| crystal | case | functional | remark | result |
|---|---|---|---|---|
| non-crystalline Ga-Zn oxide of metal composition Ga:Zn = 1:1 | Ga atom (neighbours O at 1.86, 1.92 and 1.93 Å; nearest metal Zn at 2.87 Å; 1.84 Å from the defect) with the most spin in its sphere at an O vacancy holding one H (charge 0; as H on metal; the missing O was bonded to 2 Ga and 2 Zn; nearest metals Ga at 1.8 Å, Ga at 1.8 Å, Zn at 2.3 Å, Zn at 2.3 Å and Zn at 3.5 Å) | HSE06 on r²SCAN geometries | a learned potential made the glass; this form is never the stable one in HSE06 | s-channel spin population in the atom's projector augmented-wave sphere 0.156 electrons; p component of the local spin magnetization in the PAW sphere 0.101 electrons; atomic d spin population ρ_d within the PAW radius 0.011 electrons |
| non-crystalline Ga-Zn oxide of metal composition Ga:Zn = 1:2 | Zn atom (neighbours O at 1.85, 1.87 and 1.99 Å; nearest metal Zn at 3.08 Å; 4.14 Å from the defect) at an O vacancy (charge +1; the missing O was bonded to 4 Zn; nearest metals Zn at 1.8 Å, Zn at 2.2 Å, Zn at 2.2 Å, Zn at 2.5 Å and Zn at 3.3 Å) | LAK on r²SCAN geometries | a learned potential made the glass; it may ionize in a larger cell; this form is never the stable one in HSE06 | s-channel spin population in the atom's projector augmented-wave sphere 0.004 electrons; p component of the local spin magnetization in the PAW sphere 0.002 electrons; atomic d spin population ρ_d within the PAW radius 0.001 electrons |
| In-Ga-Zn oxide (amorphous, 1:1:2 metal atomic ratio) | In atom (neighbours O at 2.02, 2.03, 2.09 and 2.13 Å; nearest metal Zn at 3.19 Å; 5.48 Å from the defect) at an O vacancy holding one H (charge 0; as H on metal; the missing O was bonded to 1 Ga and 3 Zn; nearest metals Zn at 1.8 Å, Ga at 1.8 Å, Zn at 2.9 Å, Zn at 3.4 Å and Zn at 3.4 Å) | HSE06 on r²SCAN geometries | a learned potential made the glass; this form is never the stable one in HSE06 | s-channel spin population in the atom's projector augmented-wave sphere 0.001 electrons; p component of the local spin magnetization in the PAW sphere 0.001 electrons; atomic d spin population ρ_d within the PAW radius 0.000 electrons |
| amorphous InGaZnO4 of low density (5.24 g/cm³) | In atom (neighbours O at 2.09, 2.12, 2.16, 2.16 and 2.21 Å; nearest metal Ga at 3.00 Å; 4.37 Å from the defect) at interstitial H (charge 0; as H on metal; nearest metals Zn at 1.7 Å, Zn at 1.8 Å, In at 3.0 Å, Zn at 3.1 Å and Ga at 3.5 Å) | HSE06 on r²SCAN geometries | a learned potential made the glass; the structure isn't a minimum in HSE06; this form is never the stable one in HSE06 | s-channel spin population in the atom's projector augmented-wave sphere -0.002 electrons; p component of the local spin magnetization in the PAW sphere 0.001 electrons; atomic d spin population ρ_d within the PAW radius 0.002 electrons |
| In-Ga-Zn oxide (amorphous, 4:2:3 metal atomic ratio) | In atom (neighbours O at 2.05, 2.11, 2.12, 2.19 and 2.28 Å; nearest metal In at 3.06 Å; 4.38 Å from the defect) at an O vacancy (charge +1; the missing O was bonded to 1 In and 2 Ga; nearest metals Ga at 1.8 Å, In at 1.9 Å, Ga at 2.9 Å, In at 3.0 Å and Zn at 3.3 Å) | r²SCAN | a learned potential made the glass; this form is never the stable one in HSE06 | s-channel spin population in the atom's projector augmented-wave sphere 0.003 electrons; p component of the local spin magnetization in the PAW sphere 0.002 electrons; atomic d spin population ρ_d within the PAW radius 0.001 electrons |
| In-Ga-Zn oxide (amorphous, 1:3:2 metal atomic ratio) | In atom (neighbours O at 2.05, 2.12, 2.13, 2.17 and 2.29 Å; nearest metal Ga at 3.06 Å; 5.7 Å from the defect) at an O vacancy (charge +1; the missing O was bonded to 2 Ga and 2 Zn; nearest metals Zn at 1.4 Å, Ga at 1.8 Å, Zn at 2.3 Å, Ga at 2.3 Å and Ga at 3.4 Å) | HSE06 on r²SCAN geometries | a learned potential made the glass; this form is never the stable one in HSE06 | s-channel spin population in the atom's projector augmented-wave sphere 0.001 electrons; p component of the local spin magnetization in the PAW sphere 0.000 electrons; atomic d spin population ρ_d within the PAW radius 0.000 electrons |
| non-crystalline In-Zn oxide of metal composition In:Zn = 1:2 | Zn atom (neighbours O at 1.91, 1.92 and 2.10 Å; nearest metal Zn at 2.78 Å; 1.91 Å from the defect) at an O vacancy (charge +1; the missing O was bonded to 1 In and 2 Zn; nearest metals Zn at 1.9 Å, Zn at 1.9 Å, In at 2.1 Å, Zn at 3.3 Å and Zn at 3.4 Å) | LAK on r²SCAN geometries | a learned potential made the glass; this form is never the stable one in HSE06 | s-channel spin population in the atom's projector augmented-wave sphere 0.027 electrons; p component of the local spin magnetization in the PAW sphere 0.034 electrons; atomic d spin population ρ_d within the PAW radius 0.005 electrons |
| non-crystalline Ga-Zn oxide of metal composition Ga:Zn = 2:1 | Ga atom (neighbours O at 1.83, 1.84, 1.86 and 1.88 Å; nearest metal Zn at 3.03 Å; 4.47 Å from the defect) at an O vacancy (charge +1; the missing O was bonded to 2 Ga and 1 Zn; nearest metals Ga at 1.6 Å, Zn at 2.0 Å, Ga at 2.5 Å, Zn at 2.9 Å and Ga at 3.1 Å) | r²SCAN | a learned potential made the glass; this form is never the stable one in HSE06 | s-channel spin population in the atom's projector augmented-wave sphere 0.005 electrons; p component of the local spin magnetization in the PAW sphere 0.003 electrons; atomic d spin population ρ_d within the PAW radius 0.001 electrons |
| non-crystalline In-Ga oxide of metal composition In:Ga = 1:1 | O atom (neighbours Ga at 1.84 Å (which has 4 O), In at 2.12 Å (5 O), In at 2.20 Å (5 O); 2.53 Å from the defect) at an O vacancy (charge +1; the missing O was bonded to 2 In and 1 Ga; nearest metals In at 1.9 Å, In at 2.0 Å, Ga at 2.3 Å, Ga at 3.6 Å and Ga at 3.6 Å) | LAK on r²SCAN geometries | a learned potential made the glass; this form is never the stable one in HSE06 | s-channel spin population in the atom's projector augmented-wave sphere 0.006 electrons; p component of the local spin magnetization in the PAW sphere 0.043 electrons |
| am-Ga₂O₃ | O atom (neighbours Ga at 1.83 Å (which has 4 O), Ga at 1.87 Å (4 O), Ga at 2.02 Å (6 O); 2.6 Å from the defect) at interstitial H (charge 0; as unbonded H; nearest metals Ga at 2.6 Å, Ga at 2.9 Å, Ga at 2.9 Å, Ga at 2.9 Å and Ga at 3.0 Å) | HSE06 on r²SCAN geometries | a learned potential made the glass; the structure isn't a minimum in HSE06; this form is never the stable one in HSE06 | s-channel spin population in the atom's projector augmented-wave sphere 0.002 electrons; p component of the local spin magnetization in the PAW sphere 0.027 electrons |
| amorphous In-Ga-Zn oxide (In:Ga:Zn = 3:1:1) | O atom (neighbours Zn at 2.08 Å (which has 4 O), In at 2.12 Å (5 O), In at 2.16 Å (4 O), In at 2.19 Å (6 O); 2.91 Å from the defect) at an O vacancy (charge +1; the missing O was bonded to 3 In and 1 Ga; nearest metals Ga at 1.7 Å, In at 2.2 Å, In at 2.5 Å, In at 2.9 Å and In at 3.4 Å) | LAK on r²SCAN geometries | a learned potential made the glass; this form is never the stable one in HSE06 | s-channel spin population in the atom's projector augmented-wave sphere 0.005 electrons; p component of the local spin magnetization in the PAW sphere 0.059 electrons |
| In-Ga-Zn oxide (amorphous, 1:3:6 metal atomic ratio) | O atom (neighbours Zn at 1.91 Å (which has 4 O), Zn at 1.95 Å (4 O), Zn at 2.08 Å (5 O), In at 2.15 Å (5 O); 4.81 Å from the defect) at interstitial H (charge 0; as H on metal; nearest metals Zn at 1.7 Å, Zn at 1.7 Å, Zn at 2.6 Å, Zn at 3.3 Å and Ga at 3.4 Å) | r²SCAN | a learned potential made the glass; the structure isn't a minimum in HSE06; this form is never the stable one in HSE06 | s-channel spin population in the atom's projector augmented-wave sphere 0.002 electrons; p component of the local spin magnetization in the PAW sphere 0.088 electrons |
| In-Ga-Zn oxide (amorphous, 1:1:4 metal atomic ratio) | Ga atom (neighbours O at 1.82, 1.89, 1.89, 2.04 and 2.09 Å; nearest metal Zn at 2.84 Å; 2.35 Å from the defect) at interstitial H (charge 0; as H on metal; nearest metals Zn at 1.8 Å, Zn at 2.1 Å, Ga at 2.4 Å, Zn at 2.4 Å and Zn at 2.9 Å) | HSE06 on r²SCAN geometries | a learned potential made the glass; this form is never the stable one in HSE06 | s-channel spin population in the atom's projector augmented-wave sphere -0.003 electrons; p component of the local spin magnetization in the PAW sphere -0.004 electrons; atomic d spin population ρ_d within the PAW radius 0.001 electrons |
| non-crystalline Ga-Zn oxide of metal composition Ga:Zn = 1:5 | Zn atom (neighbours O at 1.94, 1.95 and 2.02 Å; nearest metal Zn at 2.76 Å; 1.75 Å from the defect) at an O vacancy (charge +1; the missing O was bonded to 4 Zn; nearest metals Zn at 1.8 Å, Zn at 1.9 Å, Zn at 2.4 Å, Zn at 3.0 Å and Zn at 3.1 Å) | LAK on r²SCAN geometries | a learned potential made the glass; this form is never the stable one in HSE06 | s-channel spin population in the atom's projector augmented-wave sphere 0.049 electrons; p component of the local spin magnetization in the PAW sphere 0.052 electrons; atomic d spin population ρ_d within the PAW radius 0.008 electrons |
| In-Ga-Zn oxide (amorphous, 2:3:1 metal atomic ratio) | Zn atom (neighbours O at 1.96, 1.98, 2.11 and 2.15 Å; nearest metal Ga at 3.11 Å; 2.25 Å from the defect) at an O vacancy (charge +1; the missing O was bonded to 1 In, 1 Ga and 1 Zn; nearest metals In at 1.9 Å, Zn at 2.3 Å, Ga at 2.6 Å, In at 3.0 Å and In at 3.2 Å) | HSE06 on r²SCAN geometries | a learned potential made the glass; this form is never the stable one in HSE06 | s-channel spin population in the atom's projector augmented-wave sphere 0.002 electrons; p component of the local spin magnetization in the PAW sphere 0.002 electrons; atomic d spin population ρ_d within the PAW radius 0.003 electrons |
| In-Ga-Zn oxide (amorphous, 1:2:1 metal atomic ratio) | O atom (neighbours Ga at 1.92 Å (which has 4 O), Ga at 1.94 Å (4 O), In at 2.34 Å (5 O), In at 2.39 Å (6 O); 3.1 Å from the defect) at an O vacancy (charge +1; the missing O was bonded to 1 In, 1 Ga and 1 Zn; nearest metals Ga at 2.0 Å, Zn at 2.0 Å, In at 2.9 Å, Ga at 3.1 Å and Ga at 3.2 Å) | r²SCAN | a learned potential made the glass; this form is never the stable one in HSE06 | s-channel spin population in the atom's projector augmented-wave sphere 0.003 electrons; p component of the local spin magnetization in the PAW sphere 0.042 electrons |
| In-Ga-Zn oxide (amorphous, 5:1:3 metal atomic ratio) | H atom (neighbours Zn at 1.74 Å (which has 5 O); nearest O at 2.42 and 2.48 Å) with the most spin in its sphere at interstitial H (charge 0; as H on metal; nearest metals Zn at 1.7 Å, In at 2.7 Å, In at 2.9 Å, Zn at 2.9 Å and In at 3.5 Å) | LAK on r²SCAN geometries | a learned potential made the glass; the structure isn't a minimum in HSE06; this form is never the stable one in HSE06 | s-channel spin population in the atom's projector augmented-wave sphere 0.260 electrons |
| non-crystalline In-Zn oxide of metal composition In:Zn = 1:1 | In atom (neighbours O at 2.11, 2.16, 2.16, 2.22, 2.26 and 2.28 Å; nearest metal Zn at 2.97 Å; 5.42 Å from the defect) at an O vacancy (charge +1; the missing O was bonded to 1 In and 2 Zn; nearest metals Zn at 1.7 Å, Zn at 2.0 Å, In at 2.4 Å, In at 3.4 Å and Zn at 3.6 Å) | HSE06 on r²SCAN geometries | a learned potential made the glass; the structure isn't a minimum in HSE06; it may ionize in a larger cell; this form is never the stable one in HSE06 | s-channel spin population in the atom's projector augmented-wave sphere 0.002 electrons; p component of the local spin magnetization in the PAW sphere 0.001 electrons; atomic d spin population ρ_d within the PAW radius 0.000 electrons |
| non-crystalline In-Zn oxide of metal composition In:Zn = 5:1 | In atom (neighbours O at 2.10, 2.15, 2.18 and 2.19 Å; nearest metal In at 3.15 Å; 2.02 Å from the defect) with the most spin in its sphere at an O vacancy (charge +1; the missing O was bonded to 3 In; nearest metals In at 2.0 Å, In at 2.0 Å, In at 2.3 Å, Zn at 3.4 Å and Zn at 3.5 Å) | r²SCAN | a learned potential made the glass; it may ionize in a larger cell; this form is never the stable one in HSE06 | s-channel spin population in the atom's projector augmented-wave sphere 0.088 electrons; p component of the local spin magnetization in the PAW sphere 0.054 electrons; atomic d spin population ρ_d within the PAW radius 0.003 electrons |
| non-crystalline In-Ga oxide of metal composition In:Ga = 1:2 | Ga atom (neighbours O at 1.81, 1.85 and 1.89 Å; nearest metal Ga at 2.86 Å; 1.91 Å from the defect) with the most spin in its sphere at an O vacancy (charge +1; the missing O was bonded to 2 In and 1 Ga; nearest metals Ga at 1.9 Å, In at 2.1 Å, In at 2.7 Å, Ga at 3.5 Å and Ga at 3.5 Å) | LAK on r²SCAN geometries | a learned potential made the glass; this form is never the stable one in HSE06 | s-channel spin population in the atom's projector augmented-wave sphere 0.066 electrons; p component of the local spin magnetization in the PAW sphere 0.088 electrons; atomic d spin population ρ_d within the PAW radius 0.004 electrons |
| non-crystalline In-Zn oxide of metal composition In:Zn = 2:1 | In atom (neighbours O at 2.07, 2.13, 2.15, 2.23 and 2.24 Å; nearest metal Zn at 3.03 Å; 2.29 Å from the defect) at an O vacancy (charge +1; the missing O was bonded to 3 In; nearest metals In at 1.8 Å, In at 2.3 Å, In at 3.4 Å, In at 3.6 Å and In at 3.7 Å) | r²SCAN | a learned potential made the glass; it may ionize in a larger cell; this form is never the stable one in HSE06 | s-channel spin population in the atom's projector augmented-wave sphere 0.022 electrons; p component of the local spin magnetization in the PAW sphere 0.024 electrons; atomic d spin population ρ_d within the PAW radius 0.010 electrons |
| In-Ga-Zn oxide (amorphous, 3:1:2 metal atomic ratio) | Ga atom (neighbours O at 1.84, 1.85, 1.86 and 2.03 Å; nearest metal Ga at 2.82 Å; 1.96 Å from the defect) at an O vacancy holding one H (charge 0; as H on metal; the missing O was bonded to 2 In, 1 Ga and 1 Zn; nearest metals Zn at 1.9 Å, Ga at 2.0 Å, In at 2.1 Å, In at 2.2 Å and Ga at 3.7 Å) | LAK on r²SCAN geometries | a learned potential made the glass; it may ionize in a larger cell; this form is never the stable one in HSE06 | s-channel spin population in the atom's projector augmented-wave sphere 0.006 electrons; p component of the local spin magnetization in the PAW sphere 0.008 electrons; atomic d spin population ρ_d within the PAW radius 0.007 electrons |
| amorphous In-Ga-Zn oxide (In:Ga:Zn = 2:1:1) | O atom (neighbours Zn at 1.85 Å (which has 3 O), In at 2.07 Å (4 O), In at 2.17 Å (6 O); 3.17 Å from the defect) at an O vacancy (charge +1; the missing O was bonded to 1 In, 1 Ga and 1 Zn; nearest metals Ga at 1.6 Å, In at 2.3 Å, Zn at 2.6 Å, Ga at 3.4 Å and Zn at 3.5 Å) | HSE06 on r²SCAN geometries | a learned potential made the glass; this form is never the stable one in HSE06 | s-channel spin population in the atom's projector augmented-wave sphere 0.005 electrons; p component of the local spin magnetization in the PAW sphere 0.066 electrons |
| amorphous In-Zn oxide (In:Zn = 1:3) | Zn atom (neighbours O at 1.92, 1.97 and 2.00 Å; nearest metal Zn at 2.49 Å; 2.06 Å from the defect) with the most spin in its sphere at an O vacancy (charge +1; the missing O was bonded to 1 In and 3 Zn; nearest metals Zn at 1.6 Å, In at 2.1 Å, Zn at 2.1 Å, Zn at 2.5 Å and Zn at 3.1 Å) | HSE06 on r²SCAN geometries | a learned potential made the glass; it may ionize in a larger cell; this form is never the stable one in HSE06 | s-channel spin population in the atom's projector augmented-wave sphere 0.054 electrons; p component of the local spin magnetization in the PAW sphere 0.050 electrons; atomic d spin population ρ_d within the PAW radius 0.007 electrons |
| amorphous In-Ga-Zn oxide (In:Ga:Zn = 1:4:1) | In atom (neighbours O at 2.01, 2.08, 2.10, 2.10 and 2.24 Å; nearest metal Ga at 3.00 Å; 3.69 Å from the defect) at an O vacancy (charge +1; the missing O was bonded to 2 Ga; nearest metals Ga at 1.9 Å, Ga at 2.4 Å, Zn at 2.7 Å, Ga at 2.9 Å and Zn at 3.0 Å) | HSE06 on r²SCAN geometries | a learned potential made the glass; this form is never the stable one in HSE06 | s-channel spin population in the atom's projector augmented-wave sphere 0.002 electrons; p component of the local spin magnetization in the PAW sphere 0.000 electrons; atomic d spin population ρ_d within the PAW radius 0.000 electrons |